First-principles data

| compound | case | theory | remark | result |
|---|---|---|---|---|
| Mo substituting for one Si atom at a depth of 2.5 Å in Ni/Si-terminated NiSi(111) | shortest axis b, longest axis c | BEEF-vdW on rescaled rev-vdW-DF2 geometries | the same calculation in rev-vdW-DF2 missed its lab check on pure metals; a whole plane shifted sideways, so it may depend on the slab's size | E_sub (Mo replacing Si, solid Mo and Si as references) 1.87 eV; E_seg (vs. equivalent site 4.9 Å deep, negative when this site is preferred) -0.59 eV |
| Ni in place of one Rh atom in the top plane of the Rh(111) surface | - | rev-vdW-DF2 | this method missed its lab check on pure metals | substitution energy E_sub (Ni from FM bulk Ni, Rh to bulk Rh) 0.07 eV; E_seg (vs. equivalent site 4.3 Å deep, negative when this site is preferred) -0.21 eV |
| Al-terminated Al3Ti(110) with one Al atom in the surface plane replaced by P | - | RPBE on rescaled rev-vdW-DF2 geometries | the same calculation in rev-vdW-DF2 missed its lab check on pure metals | substitutional impurity formation energy (μ_P set by gaseous PH3 minus 3/2 H2, μ_Al by bulk solid Al) -0.76 eV; E_seg (vs. equivalent site 5.4 Å deep, negative when this site is preferred) -0.70 eV |
| Pt in place of one Mo atom 2.3 Å below the Mo/Si-terminated tetragonal MoSi2(110) surface | - | r²SCAN+rVV10 on rescaled rev-vdW-DF2 geometries | the same calculation in rev-vdW-DF2 missed its lab check on pure metals | E_sub (Pt replacing Mo, solid Pt and Mo as references) 1.64 eV; E_seg (vs. equivalent site 4.6 Å deep, negative when this site is preferred) -0.47 eV |
| single substitutional Pt impurity in the surface plane of Cu(100) | - | rev-vdW-DF2 | this method missed its lab check on pure metals | E_sub (Pt replacing Cu, solid Pt and Cu as references) -0.33 eV; E_seg (vs. equivalent site 5.4 Å deep, negative when this site is preferred) 0.22 eV |
| As in place of one Al atom in the top plane of the Al-terminated Al3Ta(110) surface | - | rev-vdW-DF2 | this method missed its lab check on pure metals | substitutional impurity formation energy (μ_As set by gaseous AsH3 minus 3/2 H2, μ_Al by bulk solid Al) -1.14 eV; E_seg (vs. equivalent site 5.3 Å deep, negative when this site is preferred) -1.19 eV |
| Mo(110) slab with a single P-for-Mo substitution at 4.4 Å depth | - | RPBE on rescaled rev-vdW-DF2 geometries | the same calculation in rev-vdW-DF2 missed its lab check on pure metals | substitutional impurity formation energy (μ_P set by gaseous PH3 minus 3/2 H2, μ_Mo by bulk solid Mo) 0.29 eV |
| Ge in place of one Ru atom in the top plane of the Ru(0001) surface | - | RPBE on rescaled rev-vdW-DF2 geometries | the same calculation in rev-vdW-DF2 missed its lab check on pure metals | E_sub (Ge replacing Ru, solid Ge and Ru as references) -1.39 eV; E_seg (vs. equivalent site 4.2 Å deep, negative when this site is preferred) -1.68 eV |
| W in place of one Si atom 4.4 Å below the Si-terminated C54-TiSi2(111) surface | axes a < b < c | rev-vdW-DF2 | this method missed its lab check on pure metals; the clean surface is partly reconstructed | E_sub (W replacing Si, solid W and Si as references) 1.95 eV |
| In_Si in NiSi2(111) (Si termination, depth 4.6 Å) | - | BEEF-vdW on rescaled rev-vdW-DF2 geometries | the same calculation in rev-vdW-DF2 missed its lab check on pure metals | substitutional impurity formation energy (μ_In set by gaseous InH3 minus 3/2 H2, μ_Si by bulk solid Si) -1.05 eV |
| substitutional Ru on one Al site 2.3 Å below the Al-terminated θ-CuAl2(001) surface | - | RPBE on rescaled rev-vdW-DF2 geometries | the same calculation in rev-vdW-DF2 missed its lab check on pure metals | E_sub (Ru replacing Al, solid Ru and Al as references) -0.10 eV; E_seg (vs. equivalent site 4.7 Å deep, negative when this site is preferred) 0.05 eV |
| W(100) slab with a single Sb-for-W substitution at 3.1 Å depth | - | r²SCAN+rVV10 on rescaled rev-vdW-DF2 geometries | the same calculation in rev-vdW-DF2 missed its lab check on pure metals | substitutional impurity formation energy (μ_Sb set by gaseous SbH3 minus 3/2 H2, μ_W by bulk solid W) 0.66 eV; E_seg (vs. equivalent site 4.6 Å deep, negative when this site is preferred) -0.50 eV |
| single Ti-for-Si substitution 0.4 Å under the terminating Sc plane of ScSi(010) | axes c < a < b | RPBE on rescaled rev-vdW-DF2 geometries | the same calculation in rev-vdW-DF2 missed its lab check on pure metals; magnetic, but relaxed without spin | E_sub (Ti replacing Si, solid Ti and Si as references) 2.74 eV |
| Ga substituting for one Co atom at a depth of 2.1 Å in Al/Co-terminated CoAl(110) | - | rev-vdW-DF2 | this method missed its lab check on pure metals; run without spin, though it may be magnetic; metastable, as a structure with a displaced host atom lies lower | substitutional formation energy E_f (μ_Ga from gaseous GaH3 minus 3/2 H2, μ_Co from ferromagnetic solid Co) -0.27 eV; E_seg (vs. equivalent site 4.1 Å deep, negative when this site is preferred) -0.87 eV |
| single Si-for-Ru substitution 4.3 Å under the terminating Al plane of RuAl(100) | - | RPBE on rescaled rev-vdW-DF2 geometries | the same calculation in rev-vdW-DF2 missed its lab check on pure metals | E_sub (Si replacing Ru, solid Si and Ru as references) 0.72 eV |
| Ni in place of one Co atom 3.8 Å below the Co/Si-terminated CoSi2(110) surface | - | RPBE on rescaled rev-vdW-DF2 geometries | the same calculation in rev-vdW-DF2 missed its lab check on pure metals | substitution energy (Ni taken from ferromagnetic solid Ni, Co returned to ferromagnetic solid Co) 0.05 eV |
| single Ta-for-Ir substitution 0.8 Å under the terminating Si plane of IrSi(011) | shortest axis b, longest axis c | BEEF-vdW on rescaled rev-vdW-DF2 geometries | the same calculation in rev-vdW-DF2 missed its lab check on pure metals | E_sub (Ta replacing Ir, solid Ta and Ir as references) 1.16 eV; E_seg (vs. equivalent site 3.5 Å deep, negative when this site is preferred) 0.33 eV |
| Li on Ta's site in amorphous Ta4N5 | mean over sites | PBEsol on r²SCAN geometries | not checked against measurements; a learned potential made the glass | substitution energy relative to bulk Li and bulk Ta 0.37 eV |